DFT results

According to transition-state theory on rev-vdW-DF2//r²SCAN+rVV10, the reaction OH* + aniline → NHPh* + H2O on hydroxylated hexagonal La2O3(0001), with 10.0 OH per nm² (1.20 nm² cell, gas at 10 Pa) (remark: this method missed its lab check on sticking probabilities; includes a rearrangement of the surface; the slab has a lower form; the surface has many forms, and lower ones may exist) has an Arrhenius activation energy at 250 °C, relative to the adsorbed state of 0.23 eV and a log10 of the rate constant from the adsorbed state in s⁻¹ at 250 °C of 10.4. At the transition-state theory on HSE06-D3(BJ)//r²SCAN+rVV10 level, the reaction C2F3O2* + H2 → CF3COOH + H* at a full inhibitor layer of CF3COOH (bound by CF3COOH + OH* → C2O2F3* + H2O; 0.7 per nm²) on SiOCH model surface of methylated a-SiO2 (2.8 Si-CH3/nm², 1.4 OH/nm²) (A = 1.45 nm², P = 10 Pa) (remark: r2SCAN+rVV10 missed its lab check on layers' densities and losses; one patch of a glass that a learned potential made; the slab may have a lower form) shows an Arrhenius activation energy at 250 °C, relative to the adsorbed state of 1.84 eV, a log10 of the rate constant from the adsorbed state in s⁻¹ at 250 °C of -8.7, a lg(k_rev/s⁻¹), T = 250 °C of 1.8 and a log10 of the reactive uptake coefficient at 250 °C of -20.6.